1. Mg$_2$CdZn$_2$Te$_5$ (No. 119): LDA electron band mass 0.11 m0
2. CaZrRhAl (No. 216): TASK electron band mass 0.29 m0
3. Fr$_2$K$_2$OCl$_2$ (No. 139): r2SCAN+D3(BJ)-ATM electron band mass 0.37 m0
4. Ba2AgP (R-3m): LDA electron band mass 0.25 m0
5. ZrPbO4 (I41/a): AM05 electron band mass 0.38 m0
6. AsOBr (P4/nmm): rev-vdW-DF2 electron band mass 0.25 m0
7. Y$_5$GaN$_6$ (No. 10): TASK electron band mass 0.29 m0
8. K2SnWO6 (Fm-3m): HSE06 (remark: doubtful) electron band mass 1.79 m0
9. SrSbO$_3$ (No. 148): r²SCAN electron band mass 0.39 m0
10. SrCaZnBi$_2$ (No. 36): r²SCAN electron band mass 0.07 m0
11. BaCaHgSb$_2$ (No. 36): r²SCAN electron band mass 0.14 m0
12. Pb3HgSe3Te (R3m): optB88-vdW electron band mass 0.18 m0
13. CsK$_2$Ag$_3$Sb$_2$ (No. 166): PBEsol electron band mass 0.22 m0
14. SrGa4S7 (C2/c): vdW-DF2 electron band mass 0.27 m0
15. Mg$_5$ZnTe$_3$Se$_3$ (No. 146): r²SCAN electron band mass 0.21 m0
16. AgAl$_2$S$_3$I (No. 8): r²SCAN electron band mass 0.27 m0
17. Zn4SSeTe2 (P3m1, trigonal): r²SCAN electron band mass 0.15 m0
18. SrCa$_2$S$_3$ (No. 164): PBEsol+SOC electron band mass 0.42 m0
19. cesium dibromoiodide (No. 166): MS1 electron band mass 1.01 m0
20. TiZrS$_3$Se (No. 8): r2SCAN+D3(BJ) (remark: doubtful) electron band mass 0.65 m0
21. Cd2Zn2S3Se (Pm): PBEsol electron band mass 0.13 m0
22. SrGeN$_2$ (No. 122): r²SCAN electron band mass 0.30 m0
23. Ag3AuS2 (R32): LDA electron band mass 0.47 m0
24. Ga$_4$NAs$_2$Sb (No. 121): r²SCAN electron band mass 0.05 m0